First-principles data

* tetragonal RuWTa2 in P4/mmm, +1.5% strain applied along the [110] axis: DFT (PBEsol) mean transverse normal strain -0.482 %